Simulation summary

[DFT (r2SCAN)] BaSrZrTiO6 (space group F-43m): theoretical E_gap = 2.86 eV
[WC] TiCrIrZn (space group F-43m) (remark: doubtful: it includes the strain energy of another functional's geometry): ΔHf = -0.36 eV per atom
[PET-MAD-S 1.6 (machine-learned potential)] Ge7Si5 (space group Pm): Voigt–Reuss–Hill shear modulus = 45.83 GPa, aggregate Young's modulus Y (VRH) = 114.1 GPa, Hill-averaged Poisson ratio = 0.244, theoretical Vickers hardness (Hv, empirical model) = 6.920 GPa, polycrystalline longitudinal sound velocity = 5.715 km/s, transverse elastic wave velocity in the polycrystal = 3.324 km/s
[DFT (r2SCAN)] MgHg2Be2S5 (space group I-4m2): ΔHf = -0.81 eV per atom